Computed values

r2SCAN+rVV10 predicts that the reaction [C5H6O2]H* + Ru(EtCp)2 → [C5H6O2]Ru(EtCp)* + EtCpH (Ru(EtCp)2 = bis(ethylcyclopentadienyl)ruthenium) at a full inhibitor layer of acetylacetone (enol) (bound by Hacac → C5H7O2* + ½ H2; 2.5 per nm²) on bare (0001) face of ruthenium (1.57 nm² supercell) has a reacting H-C distance at the transition state of 1.40 Å, a reacting Ru-O distance at the transition state of 2.30 Å, a reacting O-H distance at the transition state of 1.20 Å, a reacting Ru-C distance at the transition state (shortest of 5) of 2.16 Å and a reacting Ru-C distance at the transition state (longest of 5) of 2.92 Å.
r2SCAN+rVV10 predicts that the reaction O-H* + GaMe3 → O-GaMe2* + CH4 (GaMe3 = trimethylgallium) at a full inhibitor layer of (dimethylamino)trimethylsilane (bound by SiMe3(NMe2) + H* → SiC3H9* + C2H7N; 2.7 per nm²), less one molecule per cell, on amorphous Al$_{2}$O$_{3}$ surface with an OH density of 7.2 nm⁻² (1.11 nm² supercell) (remark: one patch of a glass that a learned potential made; the slab has a lower form) has a reacting H-C distance at the transition state of 1.40 Å, a reacting Ga-O distance at the transition state of 2.94 Å, a reacting O-H distance at the transition state of 1.24 Å and a reacting Ga-C distance at the transition state of 2.16 Å.
r2SCAN+rVV10 predicts that the reaction O-H* + Ru(EtCp)2 → O-Ru(EtCp)* + EtCpH (Ru(EtCp)2 = bis(ethylcyclopentadienyl)ruthenium) at a full inhibitor layer of trimethoxy(propyl)silane (bound by Si(nPr)(OMe)3 + H* → SiC5H13O2* + CH4O; 2.8 per nm²), less one molecule per cell, on amorphous SiO2 with 4.1 OH per nm² (1.45 nm² cell) (remark: one patch of a glass that a learned potential made; the slab has a lower form) has a reacting H-C distance at the transition state of 1.34 Å, a reacting Ru-O distance at the transition state of 2.16 Å, a reacting O-H distance at the transition state of 1.25 Å, a reacting Ru-C distance at the transition state (shortest of 5) of 2.21 Å and a reacting Ru-C distance at the transition state (longest of 5) of 3.01 Å.
r2SCAN+rVV10 predicts that the reaction N-H* + Ru(EtCp)2 → N-Ru(EtCp)* + EtCpH (Ru(EtCp)2 = bis(ethylcyclopentadienyl)ruthenium) at a full inhibitor layer of butylamine (bound by BuNH2 → C4H11N*; 1.7 per nm²), less one molecule per cell, on a-Si$_{3}$N$_{4}$ with 4.3 NH$_{2}$/nm² and 4.3 NH/nm² (1.16 nm² supercell) (remark: an unconfirmed saddle; one patch of a glass that a learned potential made; the slab has a lower form) has a reacting H-C distance at the transition state of 1.33 Å, a reacting Ru-N distance at the transition state of 2.32 Å, a reacting N-H distance at the transition state of 1.42 Å, a reacting Ru-C distance at the transition state (shortest of 5) of 2.33 Å and a reacting Ru-C distance at the transition state (longest of 5) of 3.72 Å.
r2SCAN+rVV10 predicts that the reaction O-H* + Ru(EtCp)2 → O-Ru(EtCp)* + EtCpH (Ru(EtCp)2 = bis(ethylcyclopentadienyl)ruthenium) at a full inhibitor layer of (dimethylamino)trimethylsilane (bound by SiMe3(NMe2) + H* → SiC3H9* + C2H7N; 2.5 per nm²) on amorphous HfO2 with 6.7 OH per nm² (1.19 nm² cell) (remark: an unconfirmed saddle; one patch of a glass that a learned potential made) has a reacting H-C distance at the transition state of 1.09 Å, a reacting Ru-O distance at the transition state of 2.78 Å, a reacting O-H distance at the transition state of 2.09 Å, a reacting Ru-C distance at the transition state (shortest of 5) of 2.15 Å and a reacting Ru-C distance at the transition state (longest of 5) of 2.61 Å.
r2SCAN+rVV10 gives the reaction O-H* + Ru(tmm)(CO)3 → O-Ru(CO)3(tmm·H)* (Ru(tmm)(CO)3 = tricarbonyl(trimethylenemethane)ruthenium) at a full inhibitor layer of acetic acid (bound by AcOH + OH* → C2H3O2* + H2O; 3.9 per nm²), less one molecule per cell, on amorphous Ta$_{2}$O$_{5}$ surface with an OH density of 4.7 nm⁻² (1.27 nm² supercell) (remark: one patch of a glass that a learned potential made; the slab has a lower form) a reacting H-C distance at the transition state of 1.36 Å, a reacting Ru-O distance at the transition state of 3.26 Å, a reacting O-H distance at the transition state of 1.40 Å and a reacting Ru-C distance at the transition state of 2.34 Å.
r2SCAN+rVV10 gives the reaction O-H* + Ru(tmm)(CO)3 → O-Ru(CO)3(tmm·H)* (Ru(tmm)(CO)3 = tricarbonyl(trimethylenemethane)ruthenium) at a full inhibitor layer of bis(dimethylamino)dimethylsilane (bound by SiMe2(NMe2)2 + H* → SiC4H12N* + C2H7N; 2.0 per nm²) on amorphous TiO$_{2}$ surface with an OH density of 4.1 nm⁻² (1.46 nm² supercell) (remark: an unconfirmed saddle; one patch of a glass that a learned potential made) a reacting H-C distance at the transition state of 1.31 Å, a reacting Ru-O distance at the transition state of 3.15 Å, a reacting O-H distance at the transition state of 1.47 Å and a reacting Ru-C distance at the transition state of 2.39 Å.
r2SCAN+rVV10 predicts that the reaction O-H* + Ru(tmm)(CO)3 → O-Ru(CO)3(tmm·H)* (Ru(tmm)(CO)3 = tricarbonyl(trimethylenemethane)ruthenium) at a full inhibitor layer of (dimethylamino)trimethylsilane (bound by SiMe3(NMe2) + H* → SiC3H9* + C2H7N; 3.0 per nm²), less one molecule per cell, on hydroxylated monoclinic ZrO$_{2}$(-111) facet bearing 4.5 bridging OH groups per square nanometer (1.33 nm² supercell) has a reacting H-C distance at the transition state of 1.36 Å, a reacting Ru-O distance at the transition state of 2.09 Å, a reacting O-H distance at the transition state of 1.23 Å and a reacting Ru-C distance at the transition state of 3.26 Å.
r2SCAN+rVV10 gives the reaction O-H* + Ru(tmm)(CO)3 → O-Ru(CO)3(tmm·H)* (Ru(tmm)(CO)3 = tricarbonyl(trimethylenemethane)ruthenium) at a full inhibitor layer of 3-hexyne (bound by hexyne + H* → C6H11*; 2.8 per nm²), less one molecule per cell, on native copper oxide modeled as Cu$_{2}$O(100) with 5.6 bridging OH nm⁻² (1.43 nm² supercell) a reacting H-C distance at the transition state of 1.45 Å, a reacting Ru-O distance at the transition state of 2.23 Å, a reacting O-H distance at the transition state of 1.17 Å and a reacting Ru-C distance at the transition state of 3.23 Å.